DFT results

We ran r2SCAN+rVV10 on 6-layer WSe₂ with AbA BcB AbA BcB CaC BcB stacking (stacking written from the bottom layer up, anion sites capitalized) (remark: not checked against measurements) and found that its contribution of layer 6 from the bottom to the valence band maximum is 8 %, its energy of the conduction band bottom at 0.56 of the Γ-to-K line with the top-side vacuum level set to zero is -3.838 eV, its layer 1 contribution to the CBM (layers counted from the bottom) is 9 %, its layer 2 contribution to the CBM (layers counted from the bottom) is 21 %, its layer 3 contribution to the CBM (layers counted from the bottom) is 36 % and its layer 4 contribution to the CBM (layers counted from the bottom) is 23 %.